Simulation summary

Co₂TaAl (space group P4/mmm), at the lattice parameters of Ti₂TaAl / r²SCAN / mean distance to the closest neighbouring atom 2.774 angstrom / mean Co-site bond distance (CN = 14) 2.989 angstrom
Ni₃Cd (space group Pmm2) / GGA-PBEsol / mean distance to the closest neighbouring atom 2.487 angstrom / cell length a 2.649 angstrom / length of lattice vector b 4.184 angstrom / lattice constant c 4.517 angstrom / mean Cd-site bond distance (CN = 12) 2.631 angstrom
Pd₆AuCu₂Sn₃ (space group Pmmm), -2.25% (010) biaxial strain, out-of-plane dimension fixed / r²SCAN / mean distance to the closest neighbouring atom 2.710 angstrom / shortest Cu–neighbor distance in the first coordination shell 2.688 angstrom / longest Cu–X distance (X = first-shell neighbor) 2.805 angstrom
Pt₂RuAl₄ (space group R3m), at the lattice parameters of Ni₂RuAl₄ / r²SCAN / mean distance to the closest neighbouring atom 2.507 angstrom / mean Pt-site bond distance (CN = 12) 2.671 angstrom